Simulation summary

r2SCAN meta-GGA run on interstitial O near the interface of SiO2 on the polar faces of Al0.25Ga0.75N, 0.5 Å into the amorphous SiO2 from interface 2, the N face, (000-1), of Al0.25Ga0.75N against SiO2, bonded to 1 Ga + 1 Si at charge +2, bonded to 1 Ga + 1 Si at charge -2 (remark: one site in one model; includes a wider rearrangement of the stack; the defect moves or rebonds away from this site; an unsure charge correction; its depth differs with its charge; the same calculation in HSE06 missed its lab check) finished: 0/-2 CTL relative to the Al0.25Ga0.75N VBM = 1.66 eV
r2SCAN meta-GGA run on O on N's site with added H near the interface of Si3N4 on the polar faces of Al0.25Ga0.75N, 4.1 Å into the Al0.25Ga0.75N from interface 1, the metal face, (0001), of Al0.25Ga0.75N against Si3N4 (remark: one site in one model; a metastable level in HSE06; the passivant doesn't stay bonded at the defect; the same calculation in HSE06 missed its lab check) finished: +1/0 CTL relative to the Al0.25Ga0.75N VBM = 0.82 eV
TASK run on an Al vacancy near the interface of Al2O3 on Al0.25Ga0.75N(0001), 6.0 Å into the Al0.25Ga0.75N from interface 1, the Ga face, (0001), of Al0.25Ga0.75N against Al2O3, at a site bonded to 4 N (remark: one site in one model; a metastable level in HSE06; a broken-symmetry spin state; the same calculation in HSE06 missed its lab check) finished: +1/0 CTL relative to the Al0.25Ga0.75N VBM = 0.21 eV